Computed values

At the LAK with a full core hole on r2SCAN geometries level, an O atom (neighbours Zn at 1.94 Å (which has 4 O), Zn at 2.06 Å (4 O), In at 2.15 Å (5 O), In at 2.21 Å (5 O)) in amorphous indium gallium zinc oxide with an atomic ratio of In:Ga:Zn = 4:2:3 (defect-free, quenched sample 5, 1 eV broadening, energy scale calibrated to ZnO's measured peak) (remark: such values missed their lab check; a learned potential made the glass) shows an oxygen K-edge absorption peak energy (5th of 5 peaks) of 546.3 eV. At the DFT (r2SCAN) level, cation-codoped polar orthorhombic HfO$_{2}$ containing Al (3.12% of cation sites) and P (3.12% of cation sites) (stress-free, one quasi-random Hf30AlPO64 cell, lowest unconstrained path found for polarization reversal in 32 formula units) (remark: not checked against measurements; a more distorted form of the stress-free polar phase is lower) shows an energy barrier to polarisation reversal, ΔE$_{b}$ of 31.1 meV per formula unit. At the harmonic transition-state theory on RPBE//rev-vdW-DF2 level, the reaction HCOOH* → COOH* + H* on Mo(110) precovered with 6.2 O per nm² (1.12 nm² cell) (remark: the barrier may be too high, as the path starts above the reactants' lowest state; the layer rearranges into a higher form than its reference, and a lower one may exist) shows a 200 °C forward rate constant, log10(k/s⁻¹) of 10.8, a 300 °C forward rate constant, log10(k/s⁻¹) of 11.2 and a 400 °C forward rate constant, log10(k/s⁻¹) of 11.6. According to DD-PBE0 + transition-state theory with r2SCAN prefactors, oxygen vacancy in amorphous indium–gallium–zinc oxide (In:Ga:Zn atomic ratio 5:1:6) (mean over sites) (remark: a learned potential made the glass; not checked against measurements; leaves out hops that are too fast for the theory, which lowers the mean) has a log10 vacancy hopping rate [s⁻¹], lowest-E$_{a}$ jump, charge +2, 250 °C of 7.7 and a log10 vacancy hopping rate [s⁻¹], lowest-E$_{a}$ jump, charge +2, 400 °C of 8.9. At the optB86b-vdW on r2SCAN geometries level, Ir impurity in titanium diboride (TiB$_{2}$) [P6/mmm] (rich limits set by the pure elements or spontaneous vacancies, ignoring other compounds) (remark: not checked against measurements; may not be converged with the cell's size; this route is in doubt) shows an equilibrium interstitial diffusion activation energy Q in the Ti-rich limit, measured from its lowest-energy site of 6.90 eV and an equilibrium interstitial diffusion activation energy Q in the B-rich limit, measured from its lowest-energy site of 9.80 eV. According to a mean-field microkinetic model on rev-vdW-DF2 (worse than guessing on published processes), thermal ALD of Ni on Ni(111) from Ni(CH2CHCH2)2, then H2O (doses: 10 Pa for 2 s then 100 Pa for 10 s, with 5 s purges) (remark: this model missed its lab check; may miss an oxide, with no Hubbard U; the model has no sink for the precursor's carbon, so any that stays limits growth; no sign that the precursor is stable; rests on which adsorbates are assumed to crowd each other; the precursor may go on decomposing, so the real window may end far lower; the film may be impure) has an upper bound of the ALD temperature window, 50–400 °C scan of 250 °C. At the ωB97X-D3(BJ) level, the gas-phase ligand exchange via proton transfer RhCl3 + HN(CH3)2 → Rh(N(CH3)2)Cl2 + HCl (remark: a ground state's spin is unsure) shows an activation entropy ΔS‡ at 298 K and 1 bar (triplet pathway, relative to isolated reactants) of -159.2 J/(mol K) and a ΔE$_{ZPE}$ (triplet TS minus separated reactants) of -8.9 kJ mol⁻¹. At the r2SCAN+rVV10 level, a free-standing (0001) film of 7 cation layers cut from wurtzite (P63mc) ZnO (2×2 cell, with 2 × (OH⁻ added on the positive face and H⁺ added on the negative face), doped with 1 Be for Zn per 36 Å² cell, dopants in the middle layers) (remark: not checked against measurements) shows a solution energy (taking up wurtzite BeO and giving off wurtzite ZnO) of 0.728 eV per Be. According to hybrid DFT (HSE06), the Ta-Mg pair (TaHf–MgHf) in HZO (HfZrO$_{4}$) [Pc] (an ordered alloy, in its lowest form at each charge) (remark: not checked against measurements) has a defect relaxation volume for q = 0 of -2.1 Å³. At the LAK ΔSCF on r2SCAN geometries level, a Hf atom (bonded to 5 O at 2.01 to 2.07 Å; bonded to the added O; 2.8 Å into the amorphous HfO2 from the electrode's outer plane) at O on N's site (0.9 Å outside the electrode's outer plane) in a stack of amorphous HfO$_{2}$ capacitor with TaN(001) electrodes and 4.8 excess O atoms per nm² (remark: atoms' shifts narrowly missed their lab check; one small model of the interface; the stack has a lower, rebuilt form; without the defect, a final state screened by an electron from the metal, up to 1 eV under the poorly screened one; a final state screened by an electron from the metal, up to 1 eV under the poorly screened one; the frozen core made Hf's shifts 21% too large in test molecules) shows a XPS binding-energy shift of Hf 4f from the same atom's defect-free value of -0.22 eV. At the DFT (r2SCAN) level, a Zn atom (bonded to 4 O; 3.27 Å from the defect) at an O vacancy holding one H (charge -1; as H on metal; the missing O was bonded to 2 In and 2 Zn; nearest metals Zn at 1.8 Å, Zn at 1.9 Å, In at 2.4 Å, In at 3.1 Å and Zn at 3.5 Å) in amorphous In-Ga-Zn oxide (In:Ga:Zn = 2:1:3) (remark: such values missed their lab check; a learned potential made the glass; the structure isn't a minimum in HSE06; it may ionize in a larger cell; metals trap two of the electrons, and in HSE06 such forms are almost never as stable as charge +1) shows a ⁶⁷Zn C_Q of 21.9 MHz and an EFG tensor asymmetry of 0.15. According to DFT (r2SCAN), the H-Mg pair ($\mathrm{H_{i}}$–$\mathrm{Mg_{Al}}$) in rhombohedral lanthanum aluminate [R-3c] (in its lowest form at each charge) (remark: rough, as the host's stress is far from linear; not checked against measurements) has a defect relaxation volume for q = 0 of 9.9 Å³, a slope of the defect formation energy versus biaxial strain in the (001) plane (tensile positive) for charge state 0 of -231 meV/%, a strain sensitivity of the defect formation energy under [100] uniaxial tensile stress, signed minimum over orientations (q = 0) of -78 meV/% and a maximum ∂E$_{form}$/∂ε over orientations, uniaxial tension along [100] with lateral relaxation, charge state 0 of 0 meV/%.